Computed values

formula	symmetry	system	method	remark	energy of substitution [eV]
SrSi2-type BaSi2	-	Ti_Ba, 1 in 8	PBEsol	-	2.51
rutile GeO2	P42/mnm	Au_Ge, 1 in 8	SOGGA	-	6.65
D022 NbPd3	I4/mmm	Si substituting for Pd (site 2 of 2), 1 in 27	r2SCAN	-	0.58
IrSn	P-3m1	Pt_Ir, 1 in 18	GAM	doubtful: it includes the strain energy of another functional's geometry	-0.84
Ti3Sn	I4/mmm	V substituting for Ti (site 1 of 2), 1 in 27	PBEsol	-	0.67
O4TiV	I41md	As_O (next to 1 Ti and 2 V), 1 in 24	LDA	doubtful: it includes the strain energy of another functional's geometry	7.81
GeO4Zr	I41/a	Sn_Ge, 1 in 4	MS2	doubtful: it includes the strain energy of another functional's geometry	0.16
Sb6ScY5	C2/m	Ge_Sb (site 2 of 2), 1 in 18	r2SCAN	-	1.21
SnTi2	P63/mmc	Si_Ti (11-fold site), 1 in 24	MACE-MPA-0 (machine-learned potential)	-	1.11
InPd4Sr	F-43m	Cu_Pd, 1 in 16	LDA	doubtful: it includes the strain energy of another functional's geometry	0.38
CNNaS	Pnma	Cl_S, 1 in 8	PBEsol	-	1.30
Na2PtS2	Cmc21	Te_S (7-fold site), 1 in 12	AM05	doubtful: it includes the strain energy of another functional's geometry	0.73